Simulation summary

HSE06 gives an O atom (bonded to 2 Ga at 1.81 to 1.91 Å and 1 Zn at 1.94 Å; 2.7 Å from the defect's centre; 2.3 Å into the amorphous In3GaZn2O8 from the interface) at an O vacancy with added NH (charge +3; spin moment 1 μB; 1.0 Å into the amorphous In3GaZn2O8 from the interface) in a stack of non-crystalline Al2O3 layer over a non-crystalline In3GaZn2O8 underlayer (remark: one small model of the interface; includes a wider rearrangement of the stack; atoms move off their sites) an IAO partial charge on O in the ground state of -0.91 e.